Q: What does PBE+D3(BJ) give for BaBiSe2Br (space group I4mm)?
A: The ΔHf is -1.1 eV/atom.

Task: estimate the GGA-PBEsol result for In₂GaSb₂As (space group Imm2, orthorhombic).
Answer: ΔHf -0.1 eV/atom

Q: What does PET-OMat-S (machine-learned potential) give for CoIrNiAl (space group Pmmm, orthorhombic)?
A: The ΔHf is -0.3 eV/atom.

Q: What does GGA-PBEsol give for Sn4O7Te (space group Pmm2)?
A: The ΔHf is -1.3 eV/atom.

Task: estimate the MS2 result for GeBiSb₃Te₇ (space group P3m1, trigonal) (remark: doubtful: it includes the strain energy of another functional's geometry).
Answer: ΔHf -0.1 eV/atom

Task: estimate the GGA-PBE result for W₄NS (space group I-4m2, tetragonal).
Answer: ΔHf 0.5 eV/atom

Task: estimate the SevenNet-l3i5 (machine-learned potential) result for LiZrNbCo (space group Pmm2, orthorhombic) (remark: doubtful: it relaxed to a cell whose proportions differ from the given one's by over 8%).
Answer: ΔHf 0.2 eV/atom

Task: estimate the PET-MAD-S 1.6 (machine-learned potential) result for Ga2AlAsSb2 (space group I-4m2).
Answer: ΔHf 0.1 eV/atom

Task: estimate the r2SCAN+rVV10 result for bracewellite (HCrO₂) (remark: doubtful: it includes the strain energy of another functional's geometry).
Answer: ΔHf -2.0 eV/atom
As measured, Cr2O3(H2O) (phase not stated) has a formation enthalpy of -360 kcal/mol (298 K).

Q: What does GGA-PBEsol give for Mg2Hg3S5 (space group Imm2)?
A: The ΔHf is -0.7 eV/atom.

Q: What does MACE-MPA-0 (machine-learned potential) give for TaSi₄CGe₄ (space group Imm2, orthorhombic)?
A: The ΔHf is 0.2 eV/atom.

Task: estimate the SevenNet-l3i5+D3(BJ) (machine-learned potential) result for RbNaTa2O6 (space group P4/mmm).
Answer: ΔHf -2.7 eV/atom

Q: What does PET-OMAD-S (machine-learned potential) give for Ti2CuZnSi4 (space group P-4m2)?
A: The ΔHf is -0.5 eV/atom.

Q: What does MACE-MPA-0 (machine-learned potential) give for anatase TiO2 (space group I41/amd) (started as anatase)?
A: The ΔHf is -3.2 eV/atom.
As measured, it has a formation enthalpy of -940 kJ/mol (anatase, 298 K).

Q: What does GGA-PBE give for Ga2Al2PAs3 (space group Cm)?
A: The ΔHf is -0.4 eV/atom.

Task: estimate the PBE+D4 result for ordered Zn₀.₇₅Hg₀.₂₅Te (space group Amm2, orthorhombic) (Imm2 order) (remark: doubtful: it includes the strain energy of another functional's geometry).
Answer: ΔHf -0.3 eV/atom

Task: estimate the GGA-PBE result for LaScO₃ (space group I4/mcm, tetragonal).
Answer: ΔHf -3.5 eV/atom

Task: estimate the MACE-MPA-0 (machine-learned potential) result for Li₂SrTa₂Te₇ (space group I4/mmm, tetragonal).
Answer: ΔHf -0.5 eV/atom

Q: What does GGA-PBE give for ordered CuS₀.₈₇₅Se₀.₁₂₅ (space group P3m1, trigonal) (remark: doubtful: it includes the strain energy of another functional's geometry)?
A: The ΔHf is -0.1 eV/atom.

Q: What does PET-OMAD-S (machine-learned potential) give for ordered CdSe₀.₄Te₀.₆ (space group I-4m2, tetragonal)?
A: The ΔHf is -0.4 eV/atom.

Q: What does r2SCAN meta-GGA give for NbW₂VSi₅ (space group Cm, monoclinic)?
A: The ΔHf is -0.2 eV/atom.

Task: estimate the GGA-PBE result for Nb₃MoCo₁₂ (space group P4/mmm, tetragonal).
Answer: ΔHf -0.1 eV/atom

Task: estimate the GGA-PBEsol result for CsCl-type MnPd (remark: not the ground state).
Answer: ΔHf 0.0 eV/atom

Q: What does GGA-PBE give for ordered Hf₀.₅Ti₀.₅SiO₄ (space group P2, monoclinic)?
A: The ΔHf is -2.8 eV/atom.

Task: estimate the GGA-PBEsol result for Ni₂AlSb (space group P4mm, tetragonal) (remark: doubtful: it includes the strain energy of another functional's geometry).
Answer: ΔHf -0.1 eV/atom

Task: estimate the MACE-MPA-0 (machine-learned potential) result for ordered In₀.₅Ga₀.₅BN₂ (space group Pm, monoclinic).
Answer: ΔHf -0.4 eV/atom

Q: What does PW91 give for PtNi₃GeSi₃ (space group Pm, monoclinic) (remark: doubtful: it includes the strain energy of another functional's geometry)?
A: The ΔHf is -0.5 eV/atom.

Task: estimate the PBE+D3(BJ) result for chalcopyrite AgGaSe₂ (remark: doubtful: it includes the strain energy of another functional's geometry).
Answer: ΔHf -0.4 eV/atom
As measured, it has a formation enthalpy of -239.4 kJ/mol (298 K, EMF).

Q: What does r2SCAN+D3(BJ) give for Cs2FCl (space group R-3m) (remark: doubtful: it includes the strain energy of another functional's geometry)?
A: The ΔHf is -2.6 eV/atom.

Q: What does GGA-PBEsol give for L21 ZrCu₂Al?
A: The ΔHf is -0.4 eV/atom.

Q: What does PBEsol+D3(BJ) give for Ga2SbP2As (space group Imm2) (remark: doubtful: it includes the strain energy of another functional's geometry)?
A: The ΔHf is 0.0 eV/atom.

Task: estimate the rev-vdW-DF2 result for Sn2Si3C4Ge (space group R3m).
Answer: ΔHf 0.2 eV/atom